Compound, Symmetry, Functional, Result
tetragonal Sc8Ta, "I4/mmm, #139", r2SCAN meta-GGA, shortest Sc–Sc bond length 3.04 Å; Sc–Ta nearest-neighbor distance 3.13 Å
monoclinic AgCl4Li, "C2/c, #15", r2SCAN+rVV10, Ag–Cl nearest-neighbor distance 2.32 Å; Li–Cl nearest-neighbor distance 2.52 Å
monoclinic BrCl8Re2, "C2/m, #12", r2SCAN+rVV10, Re–Cl nearest-neighbor distance 2.27 Å; Re–Br nearest-neighbor distance 2.70 Å
monoclinic As4Cr3V, "P2/m, #10", r2SCAN meta-GGA, Cr–As nearest-neighbor distance 2.54 Å; V–As nearest-neighbor distance 2.59 Å
triclinic C8H14N4O6P2, "P-1, #2", r2SCAN+rVV10, H–O nearest-neighbor distance 1.02 Å; H–N nearest-neighbor distance 1.04 Å; C–H nearest-neighbor distance 1.08 Å; shortest N–N bond length 1.31 Å; C–N nearest-neighbor distance 1.37 Å; P–O nearest-neighbor distance 1.50 Å
tetragonal FeGa6La, "P4/mmm, #123", r2SCAN meta-GGA, shortest Ga–Ga bond length 2.42 Å; Fe–Ga nearest-neighbor distance 2.53 Å; La–Ga nearest-neighbor distance 3.29 Å
orthorhombic GeO4Sr2, "Ama2, #40", r2SCAN meta-GGA, Ge–O nearest-neighbor distance 1.76 Å; Sr–O nearest-neighbor distance 2.35 Å
rhombohedral Ga4IrPd3, "R3, #146", r2SCAN meta-GGA, Ir–Ga nearest-neighbor distance 2.49 Å; Pd–Ga nearest-neighbor distance 2.55 Å
monoclinic Cl7IrNa3, "Cm, #8", r2SCAN+rVV10, Ir–Cl nearest-neighbor distance 2.31 Å; Na–Cl nearest-neighbor distance 2.58 Å
Ag3PuBr7, Cm, r2SCAN+U, Ag–Br nearest-neighbor distance 2.62 Å; Pu–Br nearest-neighbor distance 2.76 Å
orthorhombic InLa3Sn6, "Cmmm, #65", r2SCAN meta-GGA, shortest Sn–Sn bond length 3.00 Å; La–In nearest-neighbor distance 3.29 Å; La–Sn nearest-neighbor distance 3.32 Å
monoclinic Br2Ga2S, "P21/m, #11", r2SCAN+rVV10, Ga–S nearest-neighbor distance 2.20 Å; Ga–Br nearest-neighbor distance 2.52 Å
monoclinic CuLa2Sn, "P21/m, #11", r2SCAN meta-GGA, Cu–Sn nearest-neighbor distance 2.78 Å; La–Cu nearest-neighbor distance 3.14 Å
triclinic Cl8Hg2RbTl, "P-1, #2", r2SCAN+rVV10, Hg–Cl nearest-neighbor distance 2.35 Å; Tl–Cl nearest-neighbor distance 2.47 Å; Rb–Cl nearest-neighbor distance 3.17 Å
V4SnSiC2, P-6m2, r2SCAN meta-GGA, V–C nearest-neighbor distance 2.03 Å; V–Si nearest-neighbor distance 2.53 Å; V–Sn nearest-neighbor distance 2.85 Å
orthorhombic FeZnZr, "Imma, #74", r2SCAN meta-GGA, shortest Fe–Fe bond length 2.53 Å; shortest Zn–Zn bond length 2.56 Å; Zr–Zn nearest-neighbor distance 2.97 Å
Ti6FeIr, I4/mmm, r2SCAN meta-GGA, Ti–Fe nearest-neighbor distance 2.64 Å; Ti–Ir nearest-neighbor distance 2.64 Å; shortest Ti–Ti bond length 2.82 Å
cubic Cl6Cs2MoTl, "Fm-3m, #225", r2SCAN+U+rVV10, Mo–Cl nearest-neighbor distance 2.46 Å; Tl–Cl nearest-neighbor distance 2.97 Å; Cs–Cl nearest-neighbor distance 3.85 Å
monoclinic AgClCs4I2, "P2/m, #10", r2SCAN+rVV10, Cs–Cl nearest-neighbor distance 3.55 Å; Cs–Ag nearest-neighbor distance 3.67 Å; Cs–I nearest-neighbor distance 3.76 Å
C26H16N8O4, P-1, r2SCAN+rVV10, H–O nearest-neighbor distance 0.99 Å; H–N nearest-neighbor distance 1.00 Å; C–H nearest-neighbor distance 1.08 Å; C–N nearest-neighbor distance 1.29 Å; C–O nearest-neighbor distance 1.35 Å; shortest C–C bond length 1.38 Å
orthorhombic Ac3N4Np, "Pmn21, #31", r2SCAN meta-GGA, Np–N nearest-neighbor distance 2.21 Å; Ac–N nearest-neighbor distance 2.51 Å
tetragonal La2Pd5Sn2, "P4/mmm, #123", r2SCAN meta-GGA, Pd–Sn nearest-neighbor distance 2.61 Å; La–Pd nearest-neighbor distance 2.96 Å; shortest Pd–Pd bond length 2.96 Å
orthorhombic N2Nd4Te3, "Pnma, #62", r2SCAN+rVV10, Nd–N nearest-neighbor distance 2.30 Å; Nd–Te nearest-neighbor distance 3.09 Å
trigonal GeMoO6Pa, "P-31c, #163", r2SCAN+U, Ge–O nearest-neighbor distance 1.91 Å; Mo–O nearest-neighbor distance 2.17 Å; Pa–O nearest-neighbor distance 2.18 Å